BeHg3S2Te2 (Cm, No. 8) by HSE12+SOC (remark: doubtful: the k-mesh, or the interpolation on it, may be too coarse) -> calculated band gap Eg 0.4 eV
CaNi2Ga (P63/mmc), (10-10) surface, 10.6 Å film by PBEsol -> work function φ 3.6 eV
Li2TlAsS4 (I-42m, No. 121) by r2SCAN+SOC (remark: doubtful: it includes the strain energy of another functional's geometry) -> formation energy -0.8 eV atom⁻¹
IrSbTe (P213), Si substituting for Sb, 1 in 8 by r2SCAN -> unit-cell edge length a 6.412 Å, average bond length at the dopant site (4 nearest neighbors) 2.561 Å, relative variation of the volume per atom -1.624 %
HfGeSe (P4/nmm), (100) surface, 11.1 Å film by PBEsol -> work function φ 4.3 eV
NaLiTe (P4/nmm), (100) surface, 6.7 Å film by sX-LDA -> calculated smallest direct gap 2.039 eV
TiCu2 (Cmcm, No. 63), (100) surface, slab thickness = 15.7 Å by MS-PBEl -> DOS within ~0.4 eV of EF 0.824 states/eV per atom
NaBa3NbO6 (R-3c, No. 167), neutral niobium-site vacancy (V_Nb), 44-site supercell, all Δμ = 0 relative to the elemental phases by r2SCAN+D3(BJ)-ATM -> formation enthalpy 16.3 eV
BaYTeSeH (Pmmm, No. 47) by RPA@r2SCAN -> mixing enthalpy with respect to P4/mmm BaYSe2H and P4/mmm BaYTe2H 27.81 meV atom⁻¹
In2GaP2As (Cm, No. 8), neutral indium-on-gallium antisite defect (In_Ga) (next to 1 As and 3 P), 36 atoms/cell by HSE06 -> calculated largest spacing between adjacent energy levels near the Fermi level 1.252 eV, calculated HOMO-LUMO gap 1.252 eV
Ag2HgGeSTe3 (Cm, No. 8), chlorine at the sulfur position (Cl_S), substituted fraction x = 1/4 by r2SCAN (remark: doubtful) -> substitutional energy 0.0 eV
La6Ir2CoAu (R3, No. 146), platinum at the iridium position (Pt_Ir) (next to 1 Co and 6 La), substituted fraction x = 1/6 by r2SCAN+rVV10 -> substitutional energy -0.7 eV
MgYPd4SnPb (C2/m, No. 12) by r2SCAN -> average bond length from Sn to its 14 closest atoms 3.054 Å, average bond length from Pb to its 14 closest atoms 3.112 Å
Hg8SeS3Te4 (C2, No. 5) by MACE-MPA-0 (machine-learned potential) -> K0 36 GPa
β-lead dioxide, (001) surface, slab thickness = 5.1 Å by HSE06 -> electron affinity χ 6.0 eV
ordered PbSe0.4Te0.6 (I4/mmm, No. 139) by HSE06 -> calculated smallest direct gap 0.859 eV
AgC4NH3I (P-1, No. 2), aluminum at the carbon position (Al_C) (site 3 of 4), substituted fraction x = 1/16 by SCAN+rVV10 (remark: doubtful: it includes the strain energy of another functional's geometry) -> substitutional energy 1.5 eV
Ag2SnS2Te (Cmc2_1, No. 36) by SevenNet-0 (machine-learned potential) -> average volume per atom 28 Å3/atom
Sr2Rh2GeSi (P4mm, No. 99), neutral silicon self-interstitial (Si_i), 24 atoms/cell by r2SCAN -> DOS within ~0.4 eV of EF 0.406 states/eV per atom
IrCoPtAl (P4mm, No. 99) by HSE06 -> DOS within ~0.2 eV of EF 0.312 states/eV per atom, spin polarization P close to the Fermi level -14.91 %, maximum local spin moment 2.375 μ_B
Au3ZnSn3 (R-3, No. 148) by sX-LDA -> DOS within ~0.4 eV of EF 0.359 states/eV per atom
TaWSe4 (Pmma, No. 51), sheet, 1L nanosheet by LDA (remark: doubtful: it includes the strain energy of another functional's geometry) -> formation energy -0.6 eV atom⁻¹
BaAl2Si2 (I4/mmm, No. 139) by SOGGA -> formation energy -0.3 eV atom⁻¹
InAl2N3 (Cc, No. 9) by HSE06 -> average volume per atom 12 Å3/atom